Na2Mn2S3 (space group C2/c) / DFT-r2SCAN / mean electron mass: 4.50 m_e
orthorhombic KGdCdTe₃ (space group Cmcm) / r2SCAN+rVV10 / net moment: 0.00 μB/atom
monoclinic LaEuI₄ (space group C2/c) / r2SCAN+rVV10 / hole mass (along c): 0.12 m_e / hole mass (normal to the bc plane): 16 m_e / hole mass (along b): 19 m_e
C13H9NO2 (space group P21) / r2SCAN+rVV10 shifted to the HSE06 gap / refractive index at long wavelengths: 1.93 / electronic permittivity: 3.71 / refractive index at 589 nm: 2.04 / birefringence at long wavelengths: 0.584 / birefringence at 589 nm: 0.740 / Abbe number: 9.8